Simulation summary

compound & symmetry & case & functional & remark & result \\
\hline
orthorhombic copper germanate & - & Nb$_{\mathrm{Ge}}$, 1/6 substitution & rVV10 & not the ground state; doubtful: two programs disagree under rVV10 & M$_{tot}$ per cell 5 μ_B \\
Ca$_5$MnSe$_6$ & C2/m & As$_{\mathrm{Se}}$ (site 2 of 2), 1/18 substitution & N12 & - & M$_{tot}$ per cell 14 μ_B; maximum atom-resolved spin moment 4.286 μ_B \\
Sr$_2$CuP$_2$O$_8$ & C2/m & neutral O$_{\mathrm{i}}$, 26-atom supercell & PBEsol+U & not the ground state; doubtful: the run may have ended in a false, metastable or unconverged electronic or spin state & M$_{tot}$ per cell 0.000 μ_B; maximum atom-resolved spin moment 0.000 μ_B \\
cotunnite-type europium(II) chloride & - & neutral V$_{\mathrm{Eu}}$, 24-atom supercell & DD-r²SCANH & - & M$_{tot}$ per cell 47 μ_B; maximum atom-resolved spin moment 6.744 μ_B \\
uranium oxyselenide & P4/nmm & Cl$_{\mathrm{Se}}$, 25% Cl substitution & GGA-PBEsol & - & M$_{tot}$ per cell 8.891 μ_B; maximum atom-resolved spin moment 1.807 μ_B \\
4H-zinc sulphide & P6$_3$mc & Cr$_{\mathrm{Zn}}$ (site 1 of 2), 1/16 substitution & r²SCAN+rVV10 & - & M$_{tot}$ per cell 4 μ_B; maximum atom-resolved spin moment 3.456 μ_B \\
FeSO4F & C2/c & Mn substituting for Fe, 1 in 4 & r²SCAN & not the ground state & M$_{tot}$ per cell 19 μ_B; maximum atom-resolved spin moment 4.142 μ_B \\
Ag$_3$TiF$_7$ & R3m & Bi$_{\mathrm{Ti}}$, 1/4 substitution & EV93 & - & M$_{tot}$ per cell 0.996 μ_B; maximum atom-resolved spin moment 0.119 μ_B \\
MgPdCuO$_4$ & Imma & neutral V$_{\mathrm{Pd}}$, 28-atom supercell & r²SCAN & - & M$_{tot}$ per cell 8 μ_B; maximum atom-resolved spin moment 1.000 μ_B \\
Na5WNO4 & Cmc21 & Si substituting for N, 1 in 4 & GGA-PBEsol & - & M$_{tot}$ per cell 1 μ_B; maximum atom-resolved spin moment 0.266 μ_B \\
GaAl$_5$P$_3$Sb$_3$ & Pmm2 & neutral V$_{\mathrm{Al}}$ (next to 4 P), 24-atom supercell & LDA & doubtful & M$_{tot}$ per cell 0.356 μ_B; maximum atom-resolved spin moment 0.084 μ_B \\
CaSnO3 & R-3 & Ga substituting for Sn, 12.5% Ga & r²SCAN & - & M$_{tot}$ per cell 1 μ_B; maximum atom-resolved spin moment 0.121 μ_B \\
SrCaSn$_2$O$_6$ & Pmn2$_1$ & vanadium substitutional on tin, 1/8 substitution & PBEsol+U & - & M$_{tot}$ per cell 1 μ_B; maximum atom-resolved spin moment 0.954 μ_B \\
NaNbS$_6$ & Cc & neutral V$_{\mathrm{Na}}$, 32-atom supercell & GGA-PBEsol & - & M$_{tot}$ per cell 1 μ_B; maximum atom-resolved spin moment 0.145 μ_B \\
Cs2CaMnF6 & Fm-3m & neutral Cs vacancy, 30-atom cell & DD-PBE0 & - & M$_{tot}$ per cell 14 μ_B; maximum atom-resolved spin moment 4.519 μ_B \\
Pb$_3$TiO$_5$ & P2$_1$ & Ag$_{\mathrm{Pb}}$ (site 2 of 3), 16.7% Ag substitution & LDA & - & M$_{tot}$ per cell 1 μ_B; maximum atom-resolved spin moment 0.362 μ_B \\